Relaxed structures from a DFT study of these cases:
- C on N's site with added H near the interface of SiO2 on the polar faces of GaN
- C on N's site near the interface of SiO2 on the polar faces of GaN

They can include metastable forms and reference structures, such as a clean host or a free molecule. Learned potentials proposed many of the starting structures, and made any amorphous part.

A periodic cell (CGa79H7N74O73Si33, charge +1, net moment 1 μB), relaxed in r2SCAN:
267
Lattice="11.4786 0 0 -0.4415 11.4701 0 0.483 -0.349 25.1699" pbc="T T T"
N 2.305 8.837 0.427
N 8.461 7.187 0.503
N 4.593 11.097 0.584
N 9.383 4.172 0.689
N 6.25 4.87 0.74
N 3.225 5.728 0.705
N 0.12 6.471 0.703
N 5.413 8 0.673
N 1.885 0.45 0.834
N 1.009 3.458 0.831
N 10.71 9.548 0.816
N 7.725 10.338 0.836
N 10.318 1.173 0.888
N 7.196 1.911 0.885
N 4.108 2.713 0.957
Ga 1.881 7.053 1.25
Ga 10.254 7.721 1.239
Ga 4.074 9.333 1.201
Ga 3.717 0.866 1.316
Ga 11.125 4.73 1.342
Ga 8.016 5.419 1.251
Ga 7.2 8.533 1.31
Ga 1.029 10.077 1.299
Ga 6.757 0.094 1.356
Ga 8.982 2.416 1.405
Ga 2.759 3.991 1.412
Ga 4.998 6.194 1.357
Ga 0.565 1.693 1.481
Ga 5.88 3.173 1.508
Ga 9.458 10.876 1.477
N 8.057 5.478 3.249
N 1.897 7.033 3.243
N 10.249 7.76 3.237
N 4.092 9.299 3.213
N 6.751 0.091 3.321
N 3.674 0.866 3.305
N 11.147 4.714 3.306
N 4.986 6.242 3.307
N 7.189 8.515 3.273
N 1.019 10.054 3.268
N 0.585 1.667 3.407
N 8.96 2.42 3.362
N 5.865 3.168 3.433
N 2.759 3.973 3.35
N 9.419 10.83 3.406
Ga 1.909 0.36 3.943
Ga 4.059 2.657 3.947
Ga 9.379 4.22 3.932
Ga 3.215 5.761 3.936
Ga 0.12 6.511 3.89
Ga 8.508 7.242 3.922
Ga 5.414 8.034 3.915
Ga 2.346 8.803 3.915
Ga 10.742 9.525 3.932
Ga 4.542 11.063 3.935
Ga 10.293 1.153 4.002
Ga 7.205 1.865 3.955
Ga 0.996 3.464 3.978
Ga 6.314 4.982 3.954
Ga 7.638 10.293 3.951
N 1.889 0.364 5.905
N 7.196 1.863 5.894
N 4.034 2.664 5.902
N 0.994 3.454 5.918
N 9.376 4.218 5.888
N 6.289 4.955 5.924
N 3.234 5.755 5.897
N 0.126 6.511 5.875
N 8.503 7.248 5.899
N 5.428 8.026 5.904
N 2.349 8.816 5.886
N 10.747 9.54 5.893
N 7.642 10.293 5.916
N 4.545 11.075 5.911
N 10.292 1.145 5.957
Ga 5.831 3.121 6.385
Ga 6.761 0.092 6.546
Ga 3.641 0.87 6.534
Ga 0.597 1.662 6.546
Ga 8.944 2.428 6.506
Ga 2.744 3.989 6.535
Ga 11.146 4.723 6.512
Ga 1.905 7.03 6.499
Ga 10.268 7.778 6.532
Ga 9.418 10.803 6.531
Ga 8.06 5.462 6.571
Ga 4.991 6.247 6.575
Ga 7.193 8.523 6.569
Ga 4.109 9.298 6.554
Ga 1.012 10.068 6.562
N 8.929 2.433 8.447
N 5.835 3.027 8.363
H 6.357 3.905 8.36
N 1.921 7.053 8.435
N 6.771 0.099 8.514
N 3.647 0.918 8.495
N 0.616 1.674 8.512
N 2.719 4.029 8.49
N 11.141 4.717 8.468
N 10.276 7.822 8.494
N 7.197 8.565 8.547
N 4.111 9.338 8.537
N 1.023 10.105 8.548
N 9.442 10.809 8.49
C 7.97 5.52 8.597
N 4.954 6.314 8.571
Ga 10.291 1.16 9.009
Ga 0.151 6.53 9.003
Ga 7.206 1.87 9.129
Ga 4.024 2.739 9.056
Ga 9.4 4.177 9.127
Ga 2.328 8.805 9.146
Ga 4.542 11.145 9.121
Ga 1.915 0.404 9.225
Ga 0.979 3.458 9.185
Ga 3.184 5.788 9.204
Ga 8.543 7.312 9.23
Ga 5.441 8.104 9.214
Ga 10.763 9.558 9.211
Ga 7.691 10.335 9.174
Ga 6.29 5.382 9.545
N 10.233 1.205 10.886
N 4.003 2.793 10.936
N 0.221 6.546 10.871
N 7.123 1.98 11.069
N 9.352 4.229 11.065
N 3.222 5.789 11.13
N 2.373 8.821 11.096
N 7.744 10.389 11.123
N 4.536 11.178 11.106
N 0.898 3.448 11.208
N 8.52 7.306 11.229
N 1.935 0.435 11.283
N 5.479 8.077 11.251
N 10.799 9.515 11.256
N 6.199 5.012 11.411
Ga 4.12 9.375 11.505
Ga 11.116 4.871 11.614
Ga 6.799 0.176 11.709
Ga 3.751 1.076 11.741
Ga 0.431 1.588 11.721
Ga 8.919 2.426 11.668
Ga 10.362 7.63 11.699
Ga 9.541 10.929 11.69
Ga 5.72 3.133 11.754
Ga 2.718 4.016 11.806
Ga 8.054 5.49 11.85
Ga 1.883 7.031 11.803
Ga 7.271 8.65 11.917
Ga 1.102 10.064 11.929
Ga 4.863 6.329 12.066
O 10.644 6.049 13.07
O 10.975 0.373 13.183
O 4.893 2.078 13.206
H 2.734 3.928 13.328
H 1.674 6.972 13.312
O 6.649 -0.137 13.447
O 8.951 2.029 13.432
O 8.222 5.279 13.617
O 7.399 8.961 13.705
O 1.479 9.802 13.669
O 4.784 6.437 13.868
Si 9.834 0.962 14.262
Si 9.645 5.589 14.29
Si 7.077 10.387 14.418
O 8.51 11.148 14.73
Si 4.977 2.458 14.821
O 6.074 3.671 14.871
O 10.197 4.27 15.001
O 3.11 8.102 14.973
Si 2.379 9.544 14.97
O 3.568 10.664 14.95
Si 3.896 6.71 15.197
O 3.526 2.941 15.331
O 9.642 6.853 15.295
O 2.801 5.502 15.36
O 10.586 1.696 15.483
O 5.451 1.227 15.738
O 1.008 3.483 15.737
O 6.113 10.275 15.725
Si 10.917 3.209 15.98
Si 2.51 4.03 15.972
O 7.367 5.886 16.034
Si 4.744 11.11 15.986
Si 6.787 4.354 16.169
O 1.524 9.674 16.317
Si 8.526 6.974 16.454
O 4.758 6.822 16.599
O 7.92 3.338 16.706
O 8.192 8.55 16.666
O 10.491 9.912 16.862
O 5.625 4.472 17.299
O 10.357 3.352 17.507
Si 0.482 9.638 17.525
Si 9.018 9.679 17.506
O 4.221 10.842 17.488
O 2.675 4.104 17.553
O 8.095 10.995 17.691
Si 5.269 5.95 17.894
O 9.12 6.488 17.877
Si 8.817 3.221 18.064
O 0.529 8.193 18.281
O 0.884 10.822 18.57
O 6.607 6.449 18.704
O 8.555 1.838 18.835
Si 4.86 -0.148 19.026
Si 7.994 0.335 19.005
Si 2.751 4.876 18.954
O 4.078 5.814 18.971
O 9.384 9.225 19.024
O 8.356 4.381 19.106
Si 8.14 5.989 19.075
O 6.403 0.301 19.153
O 1.46 5.824 19.18
O 3.967 1.185 19.284
Si 0.991 7.323 19.575
O 2.872 3.676 20.009
O 4.013 10.07 19.998
Si 1.179 -0.121 20.104
O 2.268 8.065 20.229
O 1.632 1.416 20.328
Si 3.111 2.114 20.314
O 8.133 11.093 20.349
Si 9.422 10.123 20.382
O 8.601 6.64 20.469
O 10.681 11.123 20.535
O 11.233 7.162 20.633
Si 2.868 9.389 20.937
O 1.677 10.475 21.082
Si 9.779 7.38 21.298
O 9.47 8.961 21.491
O 3.968 2.194 21.68
O 5.365 0.03 22.311
O 3.257 8.931 22.458
Si 4.843 1.461 22.8
O 9.685 6.748 22.819
O 5.742 8.935 23.383
O 4.929 4.453 23.497
O 11.073 4.564 23.528
O 1.137 7.624 23.488
O 6.056 2.218 23.581
O 9.776 2.205 23.613
O 8.375 4.406 23.625
O 2.333 5.017 23.552
O 6.981 6.535 23.642
O 1.127 1.171 23.711
Ga 5.607 10.675 23.749
O 7.794 -0.27 23.799
O 4.28 6.894 23.785
O 8.316 8.608 23.831
Si 2.298 8.683 23.761
O 9.919 10.625 23.817
O 3.711 0.997 23.943
Ga 6.614 3.99 23.949
Ga 0.768 5.879 23.904
Si 8.537 7.022 23.927
O 1.633 10.173 23.872
Si 9.8 3.747 24.03
Ga 10.862 0.868 24.077
Si 3.782 5.365 24.073
Si 5.743 7.537 24.066
Si 2.313 0.255 24.239
Si 8.452 10.144 24.232
H 7.641 1.534 25.028
H 1.499 3.055 24.977
H 11.138 9.319 24.969
H 4.68 2.394 25.111

A periodic cell (CGa79H7N74O73Si33, charge +2), relaxed in r2SCAN:
267
Lattice="11.4786 0 0 -0.4415 11.4701 0 0.483 -0.349 25.1699" pbc="T T T"
N 2.306 8.836 0.423
N 8.462 7.188 0.502
N 4.595 11.097 0.584
N 9.385 4.173 0.686
N 6.252 4.873 0.735
N 3.227 5.727 0.702
N 0.121 6.471 0.697
N 5.414 8.001 0.668
N 1.888 0.45 0.831
N 1.009 3.458 0.831
N 10.71 9.547 0.816
N 7.726 10.339 0.837
N 10.32 1.172 0.886
N 7.198 1.912 0.881
N 4.105 2.711 0.948
Ga 8.02 5.421 1.249
Ga 1.88 7.054 1.243
Ga 10.255 7.72 1.235
Ga 4.074 9.332 1.198
Ga 3.717 0.865 1.316
Ga 11.125 4.732 1.338
Ga 7.201 8.533 1.305
Ga 1.03 10.077 1.295
Ga 6.761 0.095 1.355
Ga 8.985 2.417 1.402
Ga 2.759 3.992 1.41
Ga 4.999 6.197 1.354
Ga 0.566 1.693 1.477
Ga 5.88 3.173 1.497
Ga 9.459 10.877 1.475
N 8.057 5.479 3.245
N 1.898 7.034 3.24
N 10.252 7.761 3.235
N 4.094 9.299 3.211
N 6.753 0.091 3.32
N 3.675 0.866 3.303
N 2.76 3.974 3.349
N 11.147 4.715 3.304
N 4.986 6.244 3.303
N 7.19 8.516 3.27
N 1.021 10.055 3.267
N 0.586 1.668 3.406
N 8.961 2.422 3.36
N 5.865 3.167 3.422
N 9.42 10.831 3.406
Ga 1.91 0.359 3.943
Ga 4.061 2.657 3.946
Ga 9.379 4.221 3.936
Ga 3.216 5.762 3.935
Ga 0.122 6.511 3.889
Ga 8.511 7.242 3.921
Ga 5.416 8.034 3.915
Ga 2.348 8.803 3.914
Ga 10.745 9.524 3.931
Ga 4.545 11.063 3.935
Ga 10.294 1.155 4.002
Ga 7.207 1.865 3.954
Ga 0.997 3.465 3.978
Ga 6.313 4.979 3.951
Ga 7.641 10.292 3.951
N 1.888 0.367 5.905
N 7.196 1.866 5.892
N 4.032 2.666 5.9
N 0.991 3.459 5.919
N 9.369 4.228 5.889
N 6.279 4.957 5.91
N 3.232 5.758 5.897
N 0.126 6.514 5.876
N 8.503 7.256 5.891
N 5.428 8.028 5.903
N 2.349 8.819 5.887
N 10.748 9.544 5.893
N 7.642 10.296 5.915
N 4.545 11.078 5.909
N 10.29 1.151 5.958
Ga 5.83 3.128 6.385
Ga 6.761 0.096 6.547
Ga 3.641 0.873 6.537
Ga 8.941 2.439 6.514
Ga 2.744 3.992 6.538
Ga 11.138 4.728 6.521
Ga 1.904 7.035 6.502
Ga 10.265 7.782 6.532
Ga 9.416 10.808 6.534
Ga 0.596 1.666 6.551
Ga 8.04 5.476 6.593
Ga 4.991 6.25 6.576
Ga 7.194 8.525 6.57
Ga 4.11 9.301 6.556
Ga 1.013 10.072 6.567
N 5.838 3.021 8.358
H 6.368 3.896 8.368
N 1.925 7.055 8.439
N 6.776 0.095 8.513
N 3.65 0.918 8.495
N 0.62 1.676 8.514
N 8.933 2.44 8.453
N 2.72 4.029 8.492
N 11.142 4.716 8.475
N 10.281 7.824 8.495
N 7.202 8.561 8.546
N 4.115 9.339 8.537
N 9.447 10.811 8.49
C 7.984 5.508 8.582
N 4.957 6.316 8.57
N 1.027 10.106 8.551
Ga 10.296 1.165 9.016
Ga 0.157 6.526 9.009
Ga 7.213 1.867 9.134
Ga 4.031 2.737 9.059
Ga 4.546 11.145 9.127
Ga 1.921 0.406 9.234
Ga 0.982 3.458 9.195
Ga 9.387 4.2 9.151
Ga 3.192 5.786 9.207
Ga 8.551 7.294 9.23
Ga 5.445 8.103 9.219
Ga 2.335 8.806 9.152
Ga 10.768 9.558 9.22
Ga 7.698 10.331 9.18
Ga 6.31 5.385 9.534
N 10.237 1.204 10.891
N 4.006 2.795 10.937
N 0.227 6.547 10.877
N 7.128 1.979 11.07
N 9.37 4.219 11.088
N 3.227 5.791 11.133
N 2.381 8.823 11.101
N 7.75 10.386 11.125
N 4.539 11.181 11.107
N 0.903 3.449 11.216
N 8.527 7.302 11.225
N 5.483 8.079 11.249
N 1.94 0.438 11.287
N 10.804 9.514 11.257
N 6.206 5.011 11.402
Ga 4.128 9.379 11.518
Ga 11.12 4.873 11.634
Ga 6.802 0.177 11.716
Ga 0.431 1.587 11.736
Ga 8.922 2.424 11.683
Ga 10.364 7.63 11.714
Ga 9.543 10.929 11.7
Ga 3.758 1.08 11.754
Ga 5.726 3.136 11.757
Ga 2.726 4.019 11.809
Ga 1.889 7.037 11.806
Ga 8.059 5.487 11.855
Ga 7.276 8.645 11.921
Ga 1.103 10.068 11.936
Ga 4.875 6.331 12.069
O 10.645 6.069 13.076
O 10.975 0.372 13.186
O 4.897 2.072 13.203
H 2.74 3.932 13.332
H 1.673 6.966 13.316
O 6.646 -0.163 13.446
O 8.933 2.004 13.438
O 8.223 5.294 13.62
O 7.405 8.947 13.706
O 1.472 9.795 13.671
O 4.788 6.445 13.865
Si 9.829 0.952 14.273
Si 9.647 5.595 14.298
Si 7.078 10.37 14.425
O 8.512 11.131 14.731
Si 4.978 2.453 14.824
O 6.072 3.668 14.87
O 3.568 10.654 14.944
O 10.205 4.26 14.977
O 3.097 8.092 14.968
Si 2.374 9.539 14.974
Si 3.895 6.706 15.196
O 3.523 2.933 15.325
O 2.804 5.492 15.339
O 9.649 6.848 15.312
O 10.582 1.692 15.486
O 5.452 1.217 15.732
O 1.008 3.477 15.732
O 6.109 10.261 15.726
Si 10.916 3.208 15.976
Si 2.509 4.025 15.967
O 7.368 5.882 16.036
Si 4.741 11.102 15.984
Si 6.784 4.351 16.172
O 1.521 9.676 16.319
Si 8.523 6.972 16.463
O 4.751 6.817 16.598
O 7.917 3.334 16.703
O 8.186 8.548 16.665
O 10.484 9.91 16.859
O 5.621 4.471 17.298
O 10.354 3.362 17.498
O 2.675 4.117 17.545
Si 0.474 9.637 17.523
Si 9.012 9.678 17.505
O 4.216 10.837 17.485
O 8.086 10.992 17.688
Si 5.266 5.948 17.896
O 9.116 6.49 17.887
Si 8.816 3.221 18.062
O 0.525 8.191 18.277
O 0.872 10.819 18.573
O 6.603 6.447 18.706
O 8.561 1.835 18.831
Si 4.855 -0.141 19.018
Si 7.988 0.337 19
Si 2.747 4.882 18.951
O 4.075 5.817 18.974
O 9.38 9.225 19.023
O 6.396 0.314 19.147
O 8.35 4.377 19.106
Si 8.135 5.985 19.08
O 1.456 5.828 19.184
O 3.954 1.189 19.272
Si 0.986 7.327 19.574
O 2.864 3.679 20.002
O 4.01 10.087 20.008
Si 1.164 -0.12 20.102
O 2.26 8.073 20.232
O 1.613 1.42 20.316
Si 3.09 2.115 20.294
O 8.121 11.092 20.346
Si 9.409 10.123 20.381
O 8.596 6.63 20.478
O 10.671 11.119 20.544
O 11.23 7.17 20.635
Si 2.859 9.4 20.933
O 1.672 10.488 21.086
Si 9.774 7.382 21.295
O 9.452 8.96 21.493
O 3.94 2.181 21.671
O 5.418 0.054 22.303
O 3.256 8.954 22.461
Si 4.827 1.466 22.783
O 9.692 6.754 22.823
O 5.733 8.936 23.379
O 4.933 4.451 23.489
O 11.081 4.553 23.524
O 1.145 7.614 23.479
O 6.03 2.243 23.565
O 9.768 2.199 23.619
O 8.385 4.41 23.617
O 2.333 5.003 23.554
O 6.982 6.528 23.642
O 1.131 1.177 23.715
O 7.792 -0.267 23.805
O 4.286 6.885 23.773
O 8.301 8.607 23.836
Si 2.292 8.685 23.755
O 9.92 10.621 23.819
Ga 5.607 10.671 23.761
O 3.721 0.957 23.925
Ga 6.627 4.024 23.944
Ga 0.768 5.874 23.893
Si 8.54 7.023 23.924
O 1.608 10.165 23.878
Si 9.805 3.743 24.026
Ga 10.864 0.866 24.069
Si 3.779 5.362 24.072
Si 5.745 7.536 24.06
Si 2.307 0.246 24.236
Si 8.452 10.143 24.23
H 7.659 1.529 25.024
H 1.499 3.056 24.976
H 11.139 9.32 24.968
H 4.673 2.392 25.103

A periodic cell (CGa79H7N74O73Si33, charge +3, net moment 1 μB), relaxed in r2SCAN:
267
Lattice="11.4786 0 0 -0.4415 11.4701 0 0.483 -0.349 25.1699" pbc="T T T"
N 2.349 8.876 0.398
N 8.526 7.259 0.517
N 4.637 11.165 0.58
N 9.445 4.234 0.699
N 3.292 5.766 0.717
N 0.184 6.506 0.704
N 5.454 8.069 0.663
N 1.926 0.492 0.829
N 1.069 3.5 0.844
N 6.335 4.999 0.777
N 10.756 9.607 0.819
N 7.762 10.413 0.833
N 10.355 1.224 0.888
N 7.247 1.99 0.855
N 4.167 2.767 0.896
Ga 10.333 7.778 1.244
Ga 4.109 9.403 1.204
Ga 3.758 0.934 1.323
Ga 8.117 5.498 1.316
Ga 1.937 7.099 1.256
Ga 7.247 8.612 1.317
Ga 1.077 10.121 1.313
Ga 6.804 0.181 1.371
Ga 9.03 2.476 1.428
Ga 2.818 4.026 1.437
Ga 11.192 4.774 1.37
Ga 5.04 6.285 1.406
Ga 0.602 1.74 1.49
Ga 5.934 3.254 1.463
Ga 9.499 10.932 1.491
N 1.957 7.091 3.24
N 10.321 7.824 3.23
N 4.143 9.37 3.203
N 6.804 0.185 3.328
N 3.73 0.947 3.303
N 11.213 4.768 3.321
N 8.13 5.55 3.276
N 5.037 6.315 3.324
N 7.238 8.596 3.262
N 1.079 10.116 3.273
N 0.632 1.723 3.411
N 9.008 2.485 3.377
N 5.925 3.249 3.386
N 2.827 4.023 3.365
N 9.47 10.894 3.412
Ga 1.966 0.428 3.948
Ga 3.267 5.819 3.949
Ga 0.18 6.568 3.9
Ga 8.571 7.336 3.905
Ga 5.469 8.109 3.918
Ga 2.404 8.861 3.92
Ga 10.797 9.592 3.936
Ga 4.597 11.137 3.935
Ga 10.34 1.218 4.023
Ga 7.244 1.965 3.998
Ga 4.153 2.729 3.981
Ga 1.059 3.513 3.996
Ga 9.447 4.277 3.959
Ga 6.368 5.044 3.962
Ga 7.685 10.377 3.959
N 1.952 0.433 5.909
N 7.237 1.981 5.945
N 4.151 2.743 5.936
N 1.058 3.503 5.935
N 9.441 4.288 5.907
N 6.371 5.057 5.907
N 3.287 5.813 5.903
N 0.186 6.566 5.882
N 8.574 7.376 5.859
N 5.485 8.097 5.889
N 2.407 8.869 5.892
N 10.802 9.611 5.894
N 7.689 10.384 5.916
N 4.607 11.143 5.903
N 10.343 1.214 5.974
Ga 3.713 0.942 6.527
Ga 2.819 4.033 6.53
Ga 11.207 4.773 6.531
Ga 8.148 5.617 6.479
Ga 1.96 7.083 6.504
Ga 10.336 7.846 6.519
Ga 4.176 9.364 6.54
Ga 1.069 10.132 6.542
Ga 9.466 10.872 6.543
Ga 6.816 0.191 6.555
Ga 0.647 1.713 6.567
Ga 9.005 2.499 6.561
Ga 5.92 3.274 6.56
Ga 5.053 6.316 6.56
Ga 7.241 8.614 6.554
H 7.665 4.58 8.039
N 6.829 0.185 8.515
N 3.697 0.935 8.486
N 9.003 2.46 8.507
N 5.898 3.272 8.53
N 2.801 4.041 8.48
N 11.225 4.743 8.49
N 5.019 6.318 8.544
N 1.962 7.09 8.469
N 10.298 7.819 8.481
N 7.243 8.597 8.524
N 4.193 9.363 8.52
N 1.057 10.127 8.532
N 9.486 10.841 8.502
N 0.663 1.703 8.553
C 8.073 5.438 8.586
Ga 0.173 6.55 8.986
Ga 10.325 1.179 9.062
Ga 4.116 2.747 9.052
Ga 1.067 3.513 9.146
Ga 3.271 5.794 9.122
Ga 2.41 8.878 9.068
Ga 4.615 11.18 9.093
Ga 1.975 0.416 9.179
Ga 7.225 1.982 9.157
Ga 9.492 4.211 9.215
Ga 8.533 7.295 9.153
Ga 5.51 8.072 9.187
Ga 10.783 9.566 9.185
Ga 7.721 10.377 9.169
Ga 6.231 5.039 9.361
N 4.041 2.79 10.941
N 0.247 6.552 10.906
N 10.331 1.185 10.981
N 7.179 1.972 11.116
N 3.279 5.809 11.118
N 2.45 8.889 11.069
N 7.78 10.381 11.116
N 4.588 11.203 11.056
N 1.001 3.519 11.179
N 9.441 4.183 11.168
N 8.553 7.26 11.15
N 5.527 8.08 11.222
N 10.828 9.489 11.2
N 1.989 0.419 11.313
N 6.214 4.99 11.372
Ga 1.967 7.098 11.366
Ga 0.574 1.686 11.512
Ga 4.231 9.419 11.492
Ga 6.848 0.169 11.738
Ga 3.811 1.067 11.722
Ga 11.165 4.856 11.684
Ga 10.357 7.642 11.68
Ga 9.56 10.882 11.737
Ga 8.979 2.392 11.755
Ga 5.766 3.12 11.755
Ga 2.8 4.019 11.793
Ga 8.068 5.451 11.781
Ga 7.325 8.625 11.871
Ga 1.082 10.057 11.881
Ga 4.947 6.356 11.996
O 10.729 6.052 13.14
O 4.886 1.971 13.19
H 2.865 3.993 13.315
O 10.715 -0.08 13.37
O 8.805 1.767 13.445
O 6.034 11.008 13.377
O 8.224 5.336 13.571
O 1.4 9.378 13.568
O 7.455 8.814 13.684
O 4.49 6.729 13.788
Si 9.659 0.716 14.336
Si 9.647 5.535 14.278
Si 6.947 10.172 14.422
Si 4.918 2.298 14.802
O 5.975 3.548 14.9
O 10.133 4.135 14.908
O 3.442 10.404 14.892
Si 2.134 9.486 14.963
O 8.206 11.067 14.951
Si 3.836 6.521 15.223
O 3.453 2.738 15.334
O 2.781 5.298 15.288
O 9.63 6.715 15.384
O 2.668 7.851 15.424
O 10.473 1.543 15.472
O 5.366 1.007 15.653
O 0.924 3.322 15.678
O 5.903 9.964 15.667
Si 10.815 3.062 15.915
Si 2.427 3.83 15.94
Si 4.624 10.907 15.937
O 7.307 5.726 16.051
Si 6.721 4.201 16.197
H 2.107 7.619 16.188
O 1.246 9.769 16.236
Si 8.454 6.829 16.479
O 4.699 6.655 16.589
O 7.84 3.168 16.703
O 8.03 8.386 16.662
O 10.245 9.857 16.816
O 5.557 4.322 17.329
O 4.062 10.718 17.437
O 10.284 3.251 17.452
O 2.569 4.026 17.509
Si 0.227 9.629 17.485
Si 8.782 9.579 17.478
O 7.787 10.833 17.684
Si 5.211 5.792 17.929
O 9.039 6.389 17.921
Si 8.763 3.081 18.048
O 0.459 8.142 18.13
O 0.63 10.768 18.554
O 6.532 6.297 18.747
O 8.507 1.688 18.805
Si 4.665 -0.145 18.941
Si 2.613 4.814 18.906
Si 7.785 0.253 18.979
O 3.975 5.704 18.954
O 9.232 9.163 18.99
O 6.188 0.37 19.09
O 3.706 1.163 19.101
O 8.297 4.239 19.093
O 1.358 5.821 19.067
Si 8.079 5.846 19.108
Si 0.888 7.315 19.483
O 2.642 3.623 19.973
O 3.836 10.14 19.994
Si 0.938 -0.185 20.093
O 2.163 8.062 20.138
Si 2.862 2.044 20.183
O 1.393 1.356 20.256
O 7.877 10.974 20.322
Si 9.202 10.057 20.354
O 8.546 6.48 20.513
O 11.133 7.196 20.536
O 10.444 11.076 20.53
Si 2.71 9.386 20.897
O 1.463 10.411 21.05
Si 9.699 7.337 21.267
O 3.737 2.023 21.54
O 9.275 8.889 21.452
O 5.481 0.074 22.272
O 3.184 8.954 22.402
Si 4.678 1.399 22.642
O 9.726 6.798 22.824
O 5.9 2.31 23.272
O 5.692 8.976 23.361
O 11.17 4.562 23.515
O 1.164 7.608 23.475
O 9.783 2.249 23.638
O 5.028 4.353 23.586
O 8.508 4.511 23.586
O 2.421 4.98 23.559
O 1.133 1.204 23.708
O 7.03 6.549 23.668
O 4.396 6.822 23.724
O 7.81 -0.224 23.781
O 8.271 8.648 23.85
Si 2.277 8.711 23.75
Ga 5.629 10.716 23.782
O 9.934 10.654 23.792
O 3.706 0.93 23.874
Ga 0.855 5.867 23.922
O 1.585 10.184 23.871
Si 9.886 3.788 24.049
Ga 6.774 4.53 24.011
Si 8.621 7.088 23.959
Ga 10.868 0.902 24.083
Si 3.852 5.336 24.108
Si 5.771 7.597 24.076
Si 2.287 0.259 24.247
Si 8.469 10.195 24.233
H 7.757 1.607 25
H 4.701 2.458 25.05
H 1.557 3.104 24.989
H 11.184 9.385 24.973
